DFT results

PBE+D3(BJ) predicts that an As substitutional on Sb (site 1 of 3) in trigonal BiSbTe2 (space group #156) (1 in 9) has a lattice constant a of 4.279 Å, a lattice constant c of 24.67 Å, a mean distance from the doped site to its 3 nearest neighbours of 2.816 Å and a change in volume per atom of -0.817 %. PBEsol predicts that trigonal SnSi2Ge3 (space group #156) has a lattice constant a of 4.054 Å and a lattice constant c of 9.980 Å.